First-principles data

[HSE06 ΔSCF on r2SCAN+rVV10 geometries] clean (0001) face of Al2O3 in the alpha phase, N atom (bonded to 3 Si, and to Al of the surface) of intact adsorbed trisilylamine, coverage = 0.73/nm2 (remark: its lab check passed, but had no case like this; at best metastable, as a reacted form is lower): core-level N 1s binding energy (from the vacuum level of the adsorbate-free surface, calibrated to one measured line) = 403.17 eV